ordered YHf0.5Zr0.5NO2 (C2, no. 5), in the La2HfZrN2O4 lattice
functional: r2SCAN
minimum optical phonon frequency ω_min at the Γ point (imaginary modes negative): 57.23 1/cm
mean high-frequency relative permittivity: 5.529
directionally averaged long-wavelength refractive index: 2.351

Ba1 N2 Ta1 (R-3m, no. 166)
functional: BEEF-vdW
minimum optical phonon frequency ω_min at the Γ point (imaginary modes negative): 40.41 1/cm

wurtzite ZnO (P63mc)
functional: PET-OMAD-S (machine-learned potential)
minimum optical phonon frequency ω_min at the Γ point (imaginary modes negative): 86.95 1/cm

C1 Si3 (Imm2, no. 44), -3% (001) biaxial strain
functional: r2SCAN
minimum optical phonon frequency ω_min at the Γ point (imaginary modes negative): 75.41 1/cm